| Formula | Symmetry | Theory | Remark | Mixing energy relative to SnO2 and GeO2 in the P42/mnm structure [meV/atom] |
|---|---|---|---|---|
| ordered Sn0.5Ge0.5O2 | I41md | PBEsol+D3(BJ) | doubtful: it includes the strain energy of another functional's geometry | 43.93 |
| ordered Sn0.75Ge0.25O2 | Immm | PBEsol+D3(BJ) | doubtful: it includes the strain energy of another functional's geometry | 31.43 |